Within MACE-MPA-0 (machine-learned potential), ordered Cd0.2Zn0.8S0.8Te0.2 [No. 160] is found to have a bulk modulus of 54 GPa.
Within PET-OMat-S (machine-learned potential), NiAgAl2 [No. 12] is found to have a bulk modulus of 107 GPa.
Within GGA-PBE, InAs is found to have a bulk modulus of 49 GPa. When it is measured, the bulk modulus is 61 GPa.
ordered Mg0.4Zn0.6O [No. 44] was studied in SevenNet-l3i5 (machine-learned potential), where its bulk modulus equals 123 GPa.
Within PET-MAD-S 1.6 (machine-learned potential), Y2ScGaAlN5 [No. 8] is found to have a bulk modulus of 172 GPa.
Within GGA-PBE, ScAlO3 [No. 161] is found to have a bulk modulus of 180 GPa. Experiment gives ScAlO3 (orthorhombic perovskite, Pnma) a bulk modulus of 232 GPa (298 K).
Within PET-OMat-S (machine-learned potential), ordered NiGe0.5Si0.5 [No. 26] is found to have a bulk modulus of 148 GPa.
Within PET-MAD-S 1.6 (machine-learned potential), Ta2WCN2 [Amm2] is found to have a bulk modulus of 286 GPa.
Within SevenNet-0 (machine-learned potential), Hf2Ti2VN5 [No. 107] is found to have a bulk modulus of 273 GPa.
Within PET-OMAD-S (machine-learned potential), Ta2NbN3 [R32] is found to have a bulk modulus of 309 GPa.
Within optB88-vdW, α-Fe is found to have a bulk modulus of 216 GPa. Experimentally, it has a bulk modulus of 160 GPa (approximate value).
BiSbI6 [P312] was studied in MACE-MPA-0+D3(BJ) (machine-learned potential), where its bulk modulus equals 8 GPa.
Within GGA-PBE, A15 Nb3Au is found to have a bulk modulus of 184 GPa.
Within GFN1-xTB (tight binding), TiSnSi8C10 [No. 6] is found to have a bulk modulus of 196 GPa.
K8LiAlP4 [No. 12] was studied in GGA-PBE, where its bulk modulus equals 14 GPa.
MgGeN2 [No. 156] was studied in PET-OMat-S (machine-learned potential), where its bulk modulus equals 125 GPa.
Y4P2Se3 [No. 187] was studied in GGA-PBEsol, where its bulk modulus equals 62 GPa.
Ti2SnSi3O12 [P1] was studied in SevenNet-0+D3(BJ) (machine-learned potential), where its bulk modulus equals 19 GPa.
RuCoNi [No. 11] was studied in MACE-MPA-0 (machine-learned potential), where its bulk modulus equals 214 GPa.
Within PET-OMAD-S (machine-learned potential), Cu5PdP2As2 [No. 42] is found to have a bulk modulus of 96 GPa.
Si2GeC [No. 115] was studied in PET-OMAD-S (machine-learned potential), where its bulk modulus equals 123 GPa.
Within PET-OMat-S (machine-learned potential), Li3SbSe3 [No. 148] is found to have a bulk modulus of 24 GPa.
Within MACE-MPA-0 (machine-learned potential), MnVO4 [No. 65] is found to have a bulk modulus of 140 GPa.
Within PET-OMAD-S (machine-learned potential), In2Al3As4Sb [Cm] is found to have a bulk modulus of 58 GPa.
Within PBE+D3(BJ), ordered Ta0.5Nb0.5WS2Se2 [No. 187] is found to have a bulk modulus of 58 GPa.
Sr2Hf2Pb2As [No. 9] was studied in PET-OMAD-S (machine-learned potential), where its bulk modulus equals 47 GPa.
Sn3PbGe2Si2 [No. 42] was studied in PET-OMAD-S (machine-learned potential), where its bulk modulus equals 51 GPa.
InGa3Al2N6 [No. 156] was studied in DFT-LDA, where its bulk modulus equals 187 GPa.
Within SevenNet-l3i5 (machine-learned potential), Al6AsP2Sb3 [Cm] is found to have a bulk modulus of 58 GPa.
CuAu-ordered GaAs0.5P0.5 [No. 115] was studied in GGA-PBEsol, where its bulk modulus equals 77 GPa.
Within GGA-PBEsol, ordered Zn0.5Cd0.5Ge0.5Si0.5O3 [No. 146] is found to have a bulk modulus of 168 GPa.
Within SevenNet-l3i5 (machine-learned potential), Fe2Te3S [Pm] is found to have a bulk modulus of 86 GPa.